Computed values

We ran DFT-LDA on intermetallic Mo3Mn [Cmmm] and found that its density of states within about 0.2 eV of the Fermi level is 0.866 states/eV per atom, its mean Fermi velocity is 4.261 10⁵ m/s, its spin polarisation near the Fermi level is 27.73 % and its largest spin moment on one atom is 1.761 μB.
We ran DFT-LDA on intermetallic Ta2Sn [I4/mmm] and found that its density of states within about 0.2 eV of the Fermi level is 0.452 states/eV per atom and its mean Fermi velocity is 5.080 10⁵ m/s.
When PtZnIn [F-43m] is calculated with DFT-LDA, the density of states within about 0.2 eV of the Fermi level is 0.385 states/eV per atom and the mean Fermi velocity is 10.55 10⁵ m/s.
We ran HSE06 hybrid DFT on tantalum titanium silicide (TaTiSi4) [Cm] and found that its density of states within about 0.2 eV of the Fermi level is 0.320 states/eV per atom.
When intermetallic MgRhCuGa [Pmmm] is calculated with mBEEF, the density of states within about 0.2 eV of the Fermi level is 0.469 states/eV per atom and the mean Fermi velocity is 5.597 10⁵ m/s.
When barium copper germanide (BaCuGe3) [I4mm] (using the BaAuGe3 cell parameters) is calculated with MVS, the density of states within about 0.2 eV of the Fermi level is 0.215 states/eV per atom.
When hafnium vanadium sulfide (HfVS4) [P2/m] is calculated with r2SCAN+D3(BJ), the density of states within about 0.2 eV of the Fermi level is 0.331 states/eV per atom, the spin polarisation near the Fermi level is 89.74 %, the shear modulus (Hill average) is 26.97 GPa, the Young's modulus (Hill average) is 66.01 GPa, the largest spin moment on one atom is 1.212 μB and the Poisson's ratio (Hill average) is 0.224.
We ran HSE12s on intermetallic Mn2CoZn [P4mm] (at 10 gigapascals) and found that its density of states within about 0.2 eV of the Fermi level is 0.205 states/eV per atom, its spin polarisation near the Fermi level is 3.44 % and its largest spin moment on one atom is 4.528 μB.
We ran HSE06 hybrid DFT on intermetallic Mg2Zn3Al [R-3m] ((0001)-plane biaxial strain: +0.8%) and found that its density of states within about 0.2 eV of the Fermi level is 0.269 states/eV per atom, its energy relative to the unstrained cell is 0.923 meV/atom and its mean in-plane stress, positive in tension is 0.912 GPa.
We ran DFT-LDA on PbGe [Pmm2] and found that its density of states within about 0.2 eV of the Fermi level is 0.188 states/eV per atom.
We ran rVV10 on Si3CSn2 [Imm2] (-1.5% biaxial strain in the (100) plane) and found that its density of states within about 0.2 eV of the Fermi level is 0.130 states/eV per atom.
When intermetallic Sr2PtAl [R3m] is calculated with HISS+SOC, the density of states within about 0.2 eV of the Fermi level is 0.651 states/eV per atom and the mean Fermi velocity is 5.109 10⁵ m/s.
When intermetallic TaNi2Al [Fm-3m] ((001)-plane biaxial strain: -0.5%) is calculated with r2SCAN meta-GGA, the density of states within about 0.2 eV of the Fermi level is 0.547 states/eV per atom, the mean Fermi velocity is 3.836 10⁵ m/s, the energy relative to the unstrained cell is 0.262 meV/atom and the mean in-plane stress, positive in tension is -0.750 GPa.
When intermetallic MgRuPdIn [F-43m] (-2.4% (111) biaxial strain, out-of-plane dimension fixed) is calculated with r2SCAN+D3(BJ), the density of states within about 0.2 eV of the Fermi level is 0.360 states/eV per atom, the mean Fermi velocity is 6.392 10⁵ m/s, the energy relative to the unstrained cell is 22.28 meV/atom and the mean in-plane stress, positive in tension is -10.07 GPa.
When zirconium tin oxide (Zr6Sn2O) [P-3m1] is calculated with DFT (PBEsol), the density of states within about 0.2 eV of the Fermi level is 0.894 states/eV per atom.
When intermetallic Pt3Pd2 [P-3m1] is calculated with LAK, the density of states within about 0.2 eV of the Fermi level is 1.685 states/eV per atom.
When intermetallic La2AuAl7 [P-4m2] (using the Sr2AuAl7 cell parameters) is calculated with AM05 (remark: doubtful), the density of states within about 0.2 eV of the Fermi level is 0.330 states/eV per atom.
We ran r2SCAN+rVV10 on intermetallic Ru3Zn [P-6m2] and found that its density of states within about 0.2 eV of the Fermi level is 0.555 states/eV per atom and its mean Fermi velocity is 5.252 10⁵ m/s.
When intermetallic Pd3In [Pm-3m] ((111)-plane biaxial strain: -0.75%) is calculated with r2SCAN+SOC, the density of states within about 0.2 eV of the Fermi level is 0.714 states/eV per atom, the mean Fermi velocity is 3.878 10⁵ m/s, the energy relative to the unstrained cell is 1.554 meV/atom and the mean in-plane stress, positive in tension is -2.091 GPa.
When HfTiNS [P-3m1] is calculated with HISS, the density of states within about 0.2 eV of the Fermi level is 0.325 states/eV per atom.
When tantalum tungsten molybdenum arsenide (TaWMoAs3) [R3] is calculated with HISS+SOC, the density of states within about 0.2 eV of the Fermi level is 0.436 states/eV per atom.
We ran r2SCAN meta-GGA on TaIrGe [P-62m] and found that its density of states within about 0.2 eV of the Fermi level is 0.751 states/eV per atom.
When zirconium germanide (ZrGe) [Cmcm] ((001)-plane biaxial strain: -3%) is calculated with HSE12, the density of states within about 0.2 eV of the Fermi level is 0.246 states/eV per atom, the mean Fermi velocity is 4.651 10⁵ m/s, the energy relative to the unstrained cell is 28.02 meV/atom and the mean in-plane stress, positive in tension is -8.421 GPa.
When intermetallic In3Sn [Pm-3m] is calculated with DFT (PBEsol) (remark: doubtful), the density of states within about 0.2 eV of the Fermi level is 0.434 states/eV per atom.